First-principles data

hybrid DFT (HSE06) run on Ba2Sr4AlSiO9F (space group I-4) finished: theoretical E_g^dir = 6.35 eV
hybrid DFT (HSE06) run on double perovskite PtNiLa2O6 finished: theoretical E_g^dir = 3.63 eV, crystallographic density D_x = 8.41 g/cm^3, decomposition energy (negative if stable) = -47 meV/atom
B3LYP run on orthorhombic Sn12Ge12O47S (space group Amm2, #38) finished: theoretical band gap E_g = 2.0 eV
r2SCAN+rVV10 run on CuAu-ordered InAlAs2 (space group P-4m2) finished: magnetic moment per atom = 0.0 μB per atom
DFT (r2SCAN) run on chalcopyrite InGaP2 (space group I-42d) finished: bulk modulus K = 77 GPa
DFT (r2SCAN) run on Si2OSeS2 (space group P-4n2) finished: crystallographic density D_x = 2.53 g/cm^3, decomposition energy (negative if stable) = 62 meV/atom, cohesion energy = 4.64 eV/atom
r2SCAN+U ΔSCF, scaled to measurement run on monoclinic W2MgCaO8 (space group C2/m, #12) (remark: in a strongly distorted host) finished: estimated energy of the first Ce³⁺ 4f–5d absorption band = 3.54 eV
DFT (r2SCAN) run on Heusler MnPd2Sb (remark: with spin-orbit coupling) finished: decomposition energy (negative if stable) = 44 meV/atom
the study of a defect (r2SCAN+rVV10, against HSE06's band edges) run on 2H-molybdenum(IV) telluride, interstitial H atom (H_i) finished: defect formation energy for a midgap Fermi level, minimized over the allowed atomic chemical potentials = 1.06 eV
r2SCAN+rVV10 run on monoclinic SbAsS3 (space group P21/c, #14), neutral Sb monovacancy (V_Sb) finished: ΔM_tot per vacancy = 1 μB
DD-r2SCANH with spin-orbit coupling run on monoclinic SiPSe (space group C2, #5) finished: lowest direct band-to-band transition energy minus band gap in DD-r2SCANH = 0.18 eV
hybrid DFT (HSE06) run on monoclinic germanium(II) sulfide (space group P21/m, #11) finished: theoretical band gap E_g = 0.8 eV [experiment: GeS (phase not stated): band gap 1.65 eV (direct)]
DFT (r2SCAN) run on trigonal ordered Cd0.5Zn0.5O (11-20) (space group P3m1, #156) finished: surface energy = 0.8 J m-2
r2SCAN with independent particles and HSE06's gap run on triclinic Gd8Si4O19 (space group P1, #1), gap: HSE06, wavelength: 589, thickness: 500 finished: polarization-dependent absorption edge shift = 0.03 eV, α at λ = 589 nm = 0.00 per μm, theoretical maximum solar cell efficiency for a film 500 nm thick = 0.0 %, independent-particle electronic dielectric constant = 3.61, constringence = 41.3
RPBE run on TiWMn2 (space group Fm-3m), compare: elements finished: volume calculated with the RPBE functional = 13.48 Å3/atom, RPBE enthalpy of formation ΔH_f at 0 K = -0.216 eV/atom
r2SCAN+rVV10 run on SrCd2As2 (space group P-3m1) finished: crystallographic density D_x = 6.04 g/cm^3, decomposition energy (negative if stable) = -92 meV/atom, cohesion energy = 2.92 eV/atom